Calculated properties

compound	case	theory	remark	C 1s XPS peak position on a binding-energy scale zeroed at the adsorbate-free surface's vacuum level and calibrated with one measured line [eV]
am-SiO2 with a surface OH concentration of 4.1 per nm²	C atom (in a molecule with no bond to the surface; bonded to H, 2 C and Co; one of 5 alike) of intact adsorbed CoCp(CO)2, coverage 0.69 per nm²	r2SCAN ΔSCF on r2SCAN+rVV10 geometries	its lab check passed, but had no case like this; one small patch, and a learned potential made the glass; the surface is metastable, as it has a lower form	290.30